An H atom (neighbours In at 1.80 Å (which has 4 O), In at 2.30 Å (5 O); nearest O at 2.65 and 2.77 Å) at an O vacancy holding one H (charge 0; as H on metal; the missing O was bonded to 3 In; nearest metals In at 2.0 Å, In at 2.2 Å, In at 2.3 Å, Zn at 3.1 Å and In at 3.1 Å) in amorphous InGaZnO4 (a-InGaZnO4) was studied in LAK on r²SCAN geometries (remark: not checked against measurements; a learned potential made the glass; the structure isn't a minimum in HSE06; it may ionize in a larger cell; this form is never the stable one in HSE06), where its Fermi contact term of the ¹H hyperfine interaction equals 80.4 MHz, its ¹H hyperfine coupling tensor principal component (smallest in magnitude) equals 77.6 MHz, its ¹H hyperfine interaction along the principal axis of second-strongest coupling equals 77.9 MHz and its ¹H hyperfine interaction along the principal axis of strongest coupling equals 85.6 MHz.
Within LAK on r²SCAN geometries, an H that isn't a hydroxyl's at an O vacancy holding one H (charge 0; with one electron trapped on metals) in amorphous oxide with a metal composition of In:Ga:Zn = 2:3:1 (remark: not checked against measurements; a learned potential made the glass; such forms are almost never the stable ones; some sites may ionize in a larger cell; some sites aren't minima in HSE06; some sites have a separate and much higher structure than the next lower charge's) is found to have a mean isotropic hyperfine coupling constant of ¹H over the 8 sites bonded to 1 In and 1 Ga of 62 MHz and a mean isotropic hyperfine coupling constant of ¹H over the 3 sites bonded to 1 In and 1 Zn of 114 MHz.
Within LAK on r²SCAN geometries, an H atom (neighbours Ga at 1.57 Å (which has 3 O); nearest O at 2.26 and 2.42 Å) at an O vacancy with one H 2.5 Å away (charge 0; as H on metal; the missing O was bonded to 2 Ga and 1 Zn; the metals nearest to the vacant site are Ga at 1.7 Å, Ga at 1.8 Å, Zn at 2.4 Å, Ga at 2.9 Å and Ga at 3.1 Å) in amorphous Ga-Zn-O with Ga:Zn = 5:1 (remark: not checked against measurements; a learned potential made the glass; this form is never the stable one in HSE06) is found to have a Fermi contact term of the ¹H hyperfine interaction of 3.1 MHz, a ¹H hyperfine coupling tensor principal component (smallest in magnitude) of 1.2 MHz, a ¹H hyperfine interaction along the principal axis of second-strongest coupling of 1.7 MHz and a ¹H hyperfine interaction along the principal axis of strongest coupling of 6.4 MHz.
An H atom (neighbours Ga at 1.60 Å (which has 3 O), In at 2.06 Å (5 O); nearest O at 2.66 and 2.69 Å) at an O vacancy holding one H (charge 0; as H on metal; the missing O was bonded to 1 In and 2 Ga; nearest metals Ga at 1.7 Å, In at 2.2 Å, Ga at 2.9 Å, Ga at 3.2 Å and Ga at 3.6 Å) in amorphous In-Ga-Zn oxide (In:Ga:Zn = 1:4:1) was studied in HSE06 on r²SCAN geometries (remark: not checked against measurements; a learned potential made the glass; it may ionize in a larger cell; this form is never the stable one in HSE06), where its Fermi contact term of the ¹H hyperfine interaction equals 3.3 MHz, its ¹H hyperfine coupling tensor principal component (smallest in magnitude) equals 2.1 MHz, its ¹H hyperfine interaction along the principal axis of second-strongest coupling equals 2.4 MHz and its ¹H hyperfine interaction along the principal axis of strongest coupling equals 5.3 MHz.
An H atom (neighbours Zn at 1.61 Å (which has 3 O), Zn at 1.66 Å (2 O); nearest O at 2.56 and 2.63 Å) at an O vacancy holding one H (charge 0; as H on metal; the missing O was bonded to 1 In and 3 Zn; nearest metals Zn at 1.6 Å, In at 2.1 Å, Zn at 2.1 Å, Zn at 2.1 Å and Zn at 3.1 Å) in amorphous In-Zn-O with In:Zn = 1:3 was studied in r2SCAN (remark: not checked against measurements; a learned potential made the glass; it may ionize in a larger cell; this form is never the stable one in HSE06), where its Fermi contact term of the ¹H hyperfine interaction equals 163 MHz, its ¹H hyperfine coupling tensor principal component (smallest in magnitude) equals 161 MHz, its ¹H hyperfine interaction along the principal axis of second-strongest coupling equals 163 MHz and its ¹H hyperfine interaction along the principal axis of strongest coupling equals 167 MHz.
An H atom (neighbours Ga at 1.58 Å (which has 3 O), Zn at 1.76 Å (3 O); nearest O at 2.44 and 2.60 Å) at an O vacancy holding one H (charge 0; as H on metal; the missing O was bonded to 2 Ga and 1 Zn; nearest metals Ga at 1.8 Å, Ga at 1.8 Å, Zn at 1.9 Å, Zn at 3.3 Å and Zn at 3.4 Å) in amorphous Ga-Zn oxide (Ga:Zn = 1:5) was studied in LAK on r²SCAN geometries (remark: not checked against measurements; a learned potential made the glass; it may ionize in a larger cell; this form is never the stable one in HSE06), where its Fermi contact term of the ¹H hyperfine interaction equals 110 MHz, its ¹H hyperfine coupling tensor principal component (smallest in magnitude) equals 105 MHz, its ¹H hyperfine interaction along the principal axis of second-strongest coupling equals 106 MHz and its ¹H hyperfine interaction along the principal axis of strongest coupling equals 118 MHz.
Within HSE06 on r²SCAN geometries, an H atom (neighbours Ga at 1.62 Å (which has 3 O), In at 2.13 Å (3 O); nearest O at 2.74 and 2.82 Å) at an O vacancy holding one H (charge 0; as H on metal; the missing O was bonded to 1 In, 1 Ga and 1 Zn; nearest metals Ga at 2.0 Å, In at 2.1 Å, Zn at 2.5 Å, Zn at 3.3 Å and Zn at 3.7 Å) in amorphous oxide with a metal composition of In:Ga:Zn = 5:1:6 (remark: not checked against measurements; a learned potential made the glass; it may ionize in a larger cell; this form is never the stable one in HSE06) is found to have a Fermi contact term of the ¹H hyperfine interaction of 91 MHz, a ¹H hyperfine coupling tensor principal component (smallest in magnitude) of 86.0 MHz, a ¹H hyperfine interaction along the principal axis of second-strongest coupling of 89.0 MHz and a ¹H hyperfine interaction along the principal axis of strongest coupling of 98.0 MHz.
An H atom (neighbours Zn at 1.69 Å (which has 3 O), Zn at 1.76 Å (4 O); nearest O at 2.41 and 2.55 Å) at an O vacancy with one H 2.7 Å away (charge 0; as H on metal; the missing O was bonded to 1 In and 2 Zn; the metals nearest to the vacant site are In at 1.7 Å, Zn at 2.2 Å, Zn at 2.5 Å, Zn at 2.6 Å and Zn at 3.1 Å) in amorphous In-Zn-O with In:Zn = 1:5 was studied in LAK on r²SCAN geometries (remark: not checked against measurements; a learned potential made the glass; this form is never the stable one in HSE06), where its Fermi contact term of the ¹H hyperfine interaction equals 59.5 MHz, its ¹H hyperfine coupling tensor principal component (smallest in magnitude) equals 58.0 MHz, its ¹H hyperfine interaction along the principal axis of second-strongest coupling equals 58.4 MHz and its ¹H hyperfine interaction along the principal axis of strongest coupling equals 62.2 MHz.
An H atom (neighbours Zn at 1.73 Å (which has 3 O), In at 1.98 Å (5 O); nearest O at 2.72 and 2.83 Å) at an O vacancy holding one H (charge 0; as H on metal; the missing O was bonded to 2 In and 2 Zn; nearest metals Zn at 1.9 Å, In at 2.3 Å, In at 2.3 Å, Zn at 2.5 Å and Zn at 3.1 Å) in amorphous oxide with a metal composition of In:Ga:Zn = 3:1:1 was studied in LAK on r²SCAN geometries (remark: not checked against measurements; a learned potential made the glass; it may ionize in a larger cell; this form is never the stable one in HSE06), where its Fermi contact term of the ¹H hyperfine interaction equals 78.1 MHz, its ¹H hyperfine coupling tensor principal component (smallest in magnitude) equals 74.0 MHz, its ¹H hyperfine interaction along the principal axis of second-strongest coupling equals 76.1 MHz and its ¹H hyperfine interaction along the principal axis of strongest coupling equals 84.2 MHz.
An H atom (neighbours Zn at 1.77 Å (which has 3 O), In at 1.93 Å (4 O); nearest O at 2.65 and 2.70 Å) at an O vacancy holding one H (charge 0; as H on metal; the missing O was bonded to 2 In and 2 Zn; nearest metals In at 2.0 Å, Zn at 2.1 Å, In at 2.2 Å, Zn at 2.2 Å and Zn at 3.5 Å) in amorphous oxide with a metal composition of In:Ga:Zn = 1:1:2 was studied in HSE06 on r²SCAN geometries (remark: not checked against measurements; a learned potential made the glass; this form is never the stable one in HSE06), where its Fermi contact term of the ¹H hyperfine interaction equals 97 MHz, its ¹H hyperfine coupling tensor principal component (smallest in magnitude) equals 91.0 MHz, its ¹H hyperfine interaction along the principal axis of second-strongest coupling equals 93.0 MHz and its ¹H hyperfine interaction along the principal axis of strongest coupling equals 107 MHz.
An H atom (neighbours In at 1.87 Å (which has 5 O), In at 1.96 Å (6 O); nearest O at 2.39 and 2.44 Å) at an O vacancy with one H 2.5 Å away (charge 0; as H on metal; the missing O was bonded to 1 In and 3 Ga; the metals nearest to the vacant site are Ga at 1.8 Å, Ga at 2.0 Å, Ga at 2.3 Å, In at 2.6 Å and Ga at 3.2 Å) in amorphous In-Ga-O with In:Ga = 1:2 was studied in HSE06 on r²SCAN geometries (remark: not checked against measurements; a learned potential made the glass; this form is never the stable one in HSE06), where its Fermi contact term of the ¹H hyperfine interaction equals 41.9 MHz, its ¹H hyperfine coupling tensor principal component (smallest in magnitude) equals 39.0 MHz, its ¹H hyperfine interaction along the principal axis of second-strongest coupling equals 39.5 MHz and its ¹H hyperfine interaction along the principal axis of strongest coupling equals 47.2 MHz.
An H atom (neighbours Ga at 1.59 Å (which has 3 O); nearest O at 2.50 and 2.60 Å) at an O vacancy with one H 3.5 Å away (charge 0; as H on metal; the missing O was bonded to 1 In, 1 Ga and 2 Zn; the metals nearest to the vacant site are In at 1.7 Å, In at 2.2 Å, In at 2.3 Å, Zn at 2.9 Å and Ga at 3.4 Å) in amorphous oxide with a metal composition of In:Ga:Zn = 4:2:3 was studied in LAK on r²SCAN geometries (remark: not checked against measurements; a learned potential made the glass; this form is never the stable one in HSE06), where its Fermi contact term of the ¹H hyperfine interaction equals 4.6 MHz, its ¹H hyperfine coupling tensor principal component (smallest in magnitude) equals 3.4 MHz, its ¹H hyperfine interaction along the principal axis of second-strongest coupling equals 4.0 MHz and its ¹H hyperfine interaction along the principal axis of strongest coupling equals 6.5 MHz.
An H atom (neighbours Ga at 1.63 Å (which has 3 O), Ga at 2.03 Å (3 O); nearest O at 2.85 and 2.93 Å) at an O vacancy holding one H (charge 0; as H on metal; the missing O was bonded to 3 Ga; nearest metals Ga at 1.9 Å, Ga at 2.0 Å, Ga at 2.4 Å, Zn at 2.9 Å and Zn at 3.4 Å) in amorphous Ga-Zn-O with Ga:Zn = 1:1 was studied in HSE06 on r²SCAN geometries (remark: not checked against measurements; a learned potential made the glass; it may ionize in a larger cell; this form is never the stable one in HSE06), where its Fermi contact term of the ¹H hyperfine interaction equals -40.6 MHz, its ¹H hyperfine coupling tensor principal component (smallest in magnitude) equals -7.3 MHz, its ¹H hyperfine interaction along the principal axis of second-strongest coupling equals -57.1 MHz and its ¹H hyperfine interaction along the principal axis of strongest coupling equals -57.4 MHz.
An H atom (neighbours Ga at 1.57 Å (which has 3 O), Zn at 1.95 Å (4 O); nearest O at 2.36 and 2.57 Å) at an O vacancy with one H 3.3 Å away (charge 0; as H on metal; the missing O was bonded to 1 Ga and 3 Zn; the metals nearest to the vacant site are Ga at 1.7 Å, In at 1.9 Å, Zn at 2.2 Å, Ga at 3.3 Å and In at 3.8 Å) in amorphous In-Ga-Zn oxide (In:Ga:Zn = 3:2:1) was studied in r2SCAN (remark: not checked against measurements; a learned potential made the glass; this form is never the stable one in HSE06), where its Fermi contact term of the ¹H hyperfine interaction equals 7.3 MHz, its ¹H hyperfine coupling tensor principal component (smallest in magnitude) equals 6.0 MHz, its ¹H hyperfine interaction along the principal axis of second-strongest coupling equals 6.3 MHz and its ¹H hyperfine interaction along the principal axis of strongest coupling equals 9.7 MHz.
An H atom (neighbours In at 1.78 Å (which has 4 O), In at 2.12 Å (4 O), Zn at 2.19 Å (4 O); nearest O at 2.26 and 2.66 Å) at an O vacancy with one H 2.5 Å away (charge 0; as H on metal; the missing O was bonded to 1 In, 1 Ga and 2 Zn; the metals nearest to the vacant site are Ga at 1.8 Å, Zn at 2.1 Å, In at 2.4 Å, Zn at 2.5 Å and Ga at 3.3 Å) in amorphous oxide with a metal composition of In:Ga:Zn = 1:1:4 was studied in r2SCAN (remark: not checked against measurements; a learned potential made the glass; this form is never the stable one in HSE06), where its Fermi contact term of the ¹H hyperfine interaction equals 41.3 MHz, its ¹H hyperfine coupling tensor principal component (smallest in magnitude) equals 39.7 MHz, its ¹H hyperfine interaction along the principal axis of second-strongest coupling equals 40.0 MHz and its ¹H hyperfine interaction along the principal axis of strongest coupling equals 44.3 MHz.